Sc2HfAu6 (space group I4/mmm, No. 139), (112) surface plane
functional: GGA-PBEsol
surface energy: 1.43 J/m²